DFT results

LAK on r2SCAN geometries run on amorphous InGaZnO4 of low density (5.53 g/cm³), Ga atom (bonded to 4 O; 2.74 Å from the defect) at interstitial H (charge +1; as a hydroxyl; nearest metals Zn at 2.3 Å, Zn at 2.4 Å, In at 2.5 Å, Ga at 2.7 Å and Ga at 3.4 Å) (remark: such values missed their lab check; a learned potential made the glass; the sign means little, as η is near 1) finished: ⁷¹Ga quadrupole coupling constant (C_Q) = -15.0 MHz
DFT-r2SCAN run on amorphous indium gallium zinc oxide with an atomic ratio of In:Ga:Zn = 5:1:3, Ga atom (bonded to 4 O; 2.73 Å from the defect) at interstitial H (charge -1; as a hydroxyl; nearest metals Zn at 2.4 Å, Zn at 2.4 Å, In at 2.7 Å, In at 2.7 Å and Ga at 2.7 Å) (remark: not checked against measurements; a learned potential made the glass; it may ionize in a larger cell; metals trap two of the electrons, and in HSE06 such forms are almost never as stable as charge +1; without the cell's charged background, about 0.2 eV higher per unit of positive charge; with the core hole its sign may differ) finished: initial-state gallium 1s core-electron binding energy minus its mean value in the film without defects = 0.41 eV, defect-induced initial-state shift in the Ga 1s binding energy of the same atom = 0.10 eV